DFT results

indium arsenide (InAs) [F-43m, no. 216], beryllium on an indium site at an antiphase domain boundary lying on (110), with an in-plane translation away from the ideal structure, q = -1 | r²SCAN | Bader charge of Be (on the site nearest the fault plane): 1.50 e | distance from Be to its nearest atom (on the site nearest the fault plane): 2.294 Å | Bader charge of Be (far from the fault): 1.57 e | distance from Be to its nearest atom (far from the fault): 2.333 Å
gas-phase dissociation MoMeF4 → MoMeF3 + F | PBE0-D3(BJ)//ωB97X-D3(BJ) (remark: not checked against measurements) | bond dissociation energy at 0 K: 4.00 eV
the gas-phase reaction B(vinyl)3 → BH(vinyl)2 + C2H2 | PBE0-D3(BJ) (remark: not checked against measurements) | activation enthalpy at 298 K (one step): 223.8 kJ/mol | activation entropy at 298 K and 1 bar (one step): 17 J/(mol K)
monoclinic HfO2 [P21/c], interstitial B, net spin 1 μB at charge -2 and 0 μB at charge -3, in a metastable form at charge -2 | DD-r²SCAN (remark: one charge is never the lowest (negative U); such values missed their lab check) | emission width at 0 K (electron capture at charge -2): 0.47 eV
In<sub>0.5</sub>Ga<sub>0.5</sub>P(001) 2×2 surface under H coverage, reaction GaCH3(g) + H* → GaH(CH3)* (insertion in a surface bond) at a surface P atom, 1.28 nm² periodic cell with one H atom on every dimer | RPBE//r²SCAN+rVV10 (remark: not checked against measurements; one random arrangement of the alloy) | activation barrier (from the adsorbed state): 0.53 eV | transition-state energy (relative to the separated reactants): 0.41 eV | reverse barrier: 1.20 eV
complex formation equilibrium [Sc(H<sub>2</sub>O)<sub>7</sub>]³⁺ + C<sub>3</sub>H<sub>2</sub>O<sub>4</sub>²⁻ ⇄ [Sc(C<sub>3</sub>H<sub>2</sub>O<sub>4</sub>)(H<sub>2</sub>O)<sub>4</sub>]⁺ + 3 H<sub>2</sub>O in aqueous medium, ligand, in any protonation state: malonate | PBE0-D3(BJ)/SMD//B3LYP-D4 with no outer waters (remark: the same calculation in ωB97M-V/SMD missed its lab check; the method's mean absolute error on like measurements is 8.8 log units) | log10 of the binding constant at 25 °C: 24.0
wurtzite GaN co-doped with Mg (4.17% of cation sites) and Si (4.17% of cation sites), no applied stress, one SQS realization with cell contents Ga<sub>44</sub>Mg<sub>2</sub>Si<sub>2</sub>N<sub>48</sub> | r²SCAN+rVV10 (remark: not checked against measurements) | electromechanical coupling kt²: 1.8 %
a shorted capacitor of polar (Pca21) Hf0.5Zr0.5O2 (001) between W(110) electrodes, 8 cation planes thick, ordered alloy, bcc W strained to fit the film, abrupt single-domain model, polarization counted from cubic fluorite, with 1/2 O added and 1/2 H added for each outermost cation at its top interface | LDA on r²SCAN+rVV10 geometries (remark: not checked against measurements) | difference between the polarities in the two interfaces' mean electron barrier (polarized up minus down): -0.15 eV | energy difference between the polarities (polarized up minus down): -0.01 J/m²
bare tungsten(110), reaction Hf(NMe2)4 → C8H23HfN4* + H* (by C-H scission; Hf(NMe2)4 = tetrakis(dimethylamido)hafnium) at a full inhibitor layer of hexafluoroacetylacetone (enol) (bound by Hhfac → C5HO2F6* + ½ H2; 2.0 per nm²), 10 Pa gas pressure, 1.48 nm² cell | transition-state theory on rev-vdW-DF2//r²SCAN+rVV10 (remark: not checked against measurements; a product has no bond to the surface, and might desorb; the inhibitors move aside, over an unknown barrier; with estimated vibrations) | log10 of the reverse rate constant in s⁻¹ (250 °C): 3.8
monoclinic P21/c HfO<sub>2</sub> with uncompensated V_O on 1.56% of the O sites, Hf<sub>32</sub>O<sub>63</sub> periodic cell, no epitaxial constraint, relaxed lattice | r²SCAN+rVV10 | effective coordination number of Hf: 6.6 | mean bond length of Hf: 2.124 Å | effective coordination number of O: 3.4 | mean bond length of O: 2.125 Å
wz-Al<sub>0.75</sub>Sc<sub>0.25</sub>N with O impurities on 12.5% of anion lattice sites, compensated by vacancies on 4.17% of cation lattice sites, no applied stress, one SQS realization with cell contents Al<sub>34</sub>Sc<sub>12</sub>N<sub>42</sub>O<sub>6</sub> | HSE06 (remark: the same calculation in r2SCAN+rVV10 missed its lab check) | optical permittivity perpendicular to c: 4.36 | optical permittivity along c: 4.49
non-crystalline In–Ga–Zn oxide with [In]:[Ga]:[Zn] = 1:1:2, In atom (neighbours O at 2.03, 2.13, 2.22, 2.23, 2.28 and 2.31 Å; nearest metal Zn at 3.14 Å; 4.95 Å from the defect) at an O vacancy holding one H (charge 0; as H on metal; the missing O was bonded to 3 In and 1 Zn; nearest metals Zn at 1.9 Å, In at 2.2 Å, In at 2.8 Å, In at 3.4 Å and Zn at 3.8 Å) | r²SCAN (remark: not checked against measurements; a learned potential made the glass; this method's Ga and In couplings were 30 to 70% too small in two measured radicals; the isotropic part lacks core polarization; this form is never the stable one in HSE06) | isotropic ¹¹⁵In hyperfine coupling: 44.3 MHz | principal ¹¹⁵In hyperfine value (smallest in size): 42.6 MHz | principal ¹¹⁵In hyperfine value (middle in size): 42.9 MHz | principal ¹¹⁵In hyperfine value (largest in size): 47.5 MHz
reaction AlH3I* + Cu* → AlH2I* + CuH* on Cu(111) | rev-vdW-DF2 (remark: this method puts whole depositions too far uphill; a bond is so stretched that an adsorbate may be little more than its pieces) | reaction energy (each species adsorbed separately): 0.01 eV
P21/c HfO<sub>2</sub> with 6.25% of the cations replaced by Ce, in-plane lattice fixed to the polar phase's (001) plane at +3% biaxial strain, most stable orientation of this phase, one Hf<sub>30</sub>Ce<sub>2</sub>O<sub>64</sub> special quasirandom structure | LDA (remark: not checked against measurements) | shortest edge of the pseudocubic cell: 5.058 Å | middle edge of the pseudocubic cell: 5.156 Å | longest edge of the pseudocubic cell: 5.356 Å
α-In<sub>2</sub>Se<sub>3</sub>-structured Ga<sub>2</sub>Se<sub>3</sub> single layer, +2% isotropic in-plane strain, all dipoles reversed in unison, cell fixed along the path | r²SCAN (remark: not checked against measurements) | switching barrier: 15.72 meV per 5-atom cell
HfO2/SiO2 on Si(001) (model 2), O atom (bonded to 1 Si at 1.63 Å and 2 Hf at 2.19 to 2.21 Å; 0.1 Å into the amorphous HfO2 from the SiO2/HfO2 interface nearest the channel's upper face) in a stack | HSE06 ΔSCF (remark: atoms' shifts narrowly missed their lab check; one small model of the interface; includes this model's interface dipole) | core-level O 1s binding-energy shift (relative to the mean line inside the amorphous SiO2 on the channel's upper face): -0.43 eV
dissociation of SiI<sub>3</sub>OH* into SiI<sub>2</sub>OH* and I* on Si-terminated hexagonal MoSi<sub>2</sub>(10-11) | optB88-vdW//rev-vdW-DF2 (remark: the same calculation in rev-vdW-DF2 missed its lab check) | activation barrier from the adsorbed reactant: 0.69 eV | energy of the transition state relative to the gas-phase reactant: -0.24 eV
TiO<sub>2</sub>:Sc (rutile, 2 Sc_Ti + 1 V_O in 12 f.u.), min-energy config. found, stress = 0, SG Pm | r²SCAN+rVV10 (remark: not checked against measurements; the rutile cell can't hold a distortion that may lower it) | mean bond length of Sc: 2.094 Å | shortest bond of Sc: 2.061 Å | effective coordination number of Sc: 6 | largest displacement of Sc from its ideal site: 0.11 Å | mean bond length of Ti: 1.927 Å | shortest bond of Ti: 1.754 Å
lone W adatom on a single pseudomorphic W layer supported on Ta(110) | r²SCAN+rVV10 (remark: this method missed its lab check on metal adatoms; the added element's arrangement is assumed) | adsorption energy from the free atom (negative if bound): -6.920 eV
alpha-quartz SiO<sub>2</sub> [P3<sub>2</sub>21, no. 154], lithium interstitial adjacent to carbon on the oxygen site, q = 0, point group C1 | HSE06 at r²SCAN's lattice (remark: further local modes may be missing) | mean distance from C to 3 Si neighbours (for the defect's C): 1.840 Å
carbon dangling bond back-bonded to three silicon atoms near the interface of SiO<sub>2</sub> on the polar basal faces of 4H-SiC (model #2), distance from interface 2 1.0 Å, within 4H-SiC, (000-1) C-face in contact with SiO<sub>2</sub> | r²SCAN (remark: one site in one model; shallow levels aren't counted) | stable charge with the Fermi level at the VBM of 4H-SiC: 0.00 e | stable charge with the Fermi level at the CBM of 4H-SiC: -1 e
Sn/1H-WS<sub>2</sub> free-standing monolayer with a four-S vacancy cluster made of two adjacent empty columns (one Sn atom) | r²SCAN+rVV10 (remark: this method missed its lab check; a lower state that displaces an atom of the sheet isn't counted) | binding energy (at its deepest site, against the free atom, positive if bound): 3.41 eV | energy relative to bulk Sn (at its deepest site): -0.02 eV | energy relative to an adatom on the pristine sheet (at its deepest site): -2.40 eV
ZnO (P63mc) with H on 2.78% of the O sites (1.2×10²¹ cm⁻³), periodic array of neutral dopants, at the undoped r2SCAN lattice, site symmetry 3m, no spin-orbit coupling | TASK on r²SCAN geometries (remark: the same calculation in HSE06 missed its lab check; another form is close in energy, and other methods may prefer it) | optical effective mass along c (undoped host with as many electrons in rigid bands): 0.447 m_e | optical effective mass perpendicular to c (undoped host with as many electrons in rigid bands): 0.467 m_e
V–W pair (neutral atoms, isolated), lowest-energy state found, classical scattering from the repulsive branch, as a function of c.m. collision energy | scalar-relativistic r²SCAN (remark: not checked against measurements) | momentum-transfer cross section (at 100 eV): 3.82 Å² | momentum-transfer cross section (at 300 eV): 2.55 Å² | momentum-transfer cross section (at 1000 eV): 1.49 Å² | momentum-transfer cross section (at 3000 eV): 0.811 Å²